Simulation summary

* CrPTa [P-62m]: rMS-RPBEl formation energy -0.62 eV/atom
* Ag3Al2Sr [P6/mmm]: HSE06 formation energy -0.22 eV/atom
* GaNi2Y2 [Immm]: mBEEF (remark: doubtful: it includes the strain energy of another functional's geometry) formation energy -0.62 eV/atom
* Ag2Au3CaMg [C2]: r2SCAN formation energy -0.48 eV/atom
* Al4AsGaP4 [Imm2]: PBEsol+D3(BJ) (remark: doubtful: it includes the strain energy of another functional's geometry) formation energy -0.45 eV/atom
* LaMnTiGe2 [I-4m2]: PBEsol formation energy -0.61 eV/atom
* CuCN2 [Cmcm]: MS0 (remark: doubtful: it includes the strain energy of another functional's geometry) formation energy 0.40 eV/atom
* PtSc3Si2Zn3 [P-62m]: r2SCAN formation energy -0.82 eV/atom
* RhRu5Ta2 [Amm2]: PBEsol formation energy -0.24 eV/atom
* AgCuMnS4Si [I-4]: BEEF-vdW formation energy -0.54 eV/atom
* BaCa2Mg2In2 [R-3m]: r2SCAN formation energy -0.38 eV/atom
* YGe2NbO6 [Amm2]: PBEsol formation energy -2.25 eV/atom
* Fe2Co3PtNi2 [Cmmm]: vdW-DF-cx (remark: doubtful: it includes the strain energy of another functional's geometry) formation energy -0.05 eV/atom
* ordered Si0.5Ge0.125Sn0.375 [P3m1]: MS2 (remark: doubtful: it includes the strain energy of another functional's geometry) formation energy 0.18 eV/atom
* BaPb3SeS3 [I4/mmm]: SevenNet-0 (machine-learned potential) formation energy -0.93 eV/atom
* AlCuSSe [Cc]: HSE06 formation energy -0.90 eV/atom
* As2GaIn4Sb3 [Imm2]: r²SCAN+D3(BJ) (remark: doubtful: it includes the strain energy of another functional's geometry) formation energy -0.24 eV/atom
* Nb4B2SnGe [P-6m2]: BEEF-vdW (remark: doubtful: it includes the strain energy of another functional's geometry) formation energy -0.47 eV/atom
* Ag3Al8Ir2Ni2Pt [Amm2]: vdW-DF2 (remark: doubtful: it includes the strain energy of another functional's geometry) formation energy -0.39 eV/atom
* Al4As2CdP2S [Pm]: r²SCAN+D4 formation energy -0.71 eV/atom
* PtSe3TaTe [Cm], 2D sheet, 1 layer: HSE06+D3(BJ) (remark: doubtful: it includes the strain energy of another functional's geometry) formation energy -0.32 eV/atom
* MgPbSSe [P-6m2]: PBEsol formation energy -0.87 eV/atom
* ordered Sn0.5Ge0.5 [P21]: HSE06 formation energy 0.15 eV/atom
* Al2In2SbTe3 [Imm2]: PBEsol formation energy -0.19 eV/atom